Computed values

r2SCAN gives the (001) surface of CsZr10O4N8 [P2/m] a surface energy per unit area of 0.08 J m-2.

r2SCAN+U gives CoRb₂Te₃O₁₂ [Pmna] a modulus of rigidity of 85 GPa and an elastic modulus (E) of 208 GPa.

r2SCAN predicts that GaZnNi₈Mg₁₈Sb₈Te₁₂ [Pm] has a formation energy of -0.67 eV atom⁻¹.

r2SCAN gives the (10-12) surface of Ti2Mo2GaC3 [P63/mmc] a surface energy per unit area of 2.20 J m-2.

OFR2 gives Ga₁₈Zn₃TaTi₆ [P4mm] an average volume per atom of 15.0 Å³/atom.

r2SCAN predicts that TlW₉As₂ [P4/mmm] has a formation energy of 0.04 eV atom⁻¹.

r2SCAN+rVV10 predicts that ordered MgIn₀.₅Ga₀.₅I₃ [P2₁/m] has a modulus of rigidity of 10 GPa and an elastic modulus (E) of 25 GPa.

r2SCAN predicts that CaGe₃₈TcTe₈Se₃₂ [P1] (remark: the magnetic order is undecided) has a net spin moment of 0.01 μ_B/atom.